At the HSE06 on r2SCAN geometries level, an O atom (bonded to 4 In at 2.09 to 2.31 Å) in a-In-Ga-O (cation ratio In:Ga = 3:1) (non-defective cell, melt-quench realization 8) (remark: such values missed their lab check; a learned potential made the glass) shows a ¹⁷O quadrupole coupling constant (C_Q) of 1.58 MHz.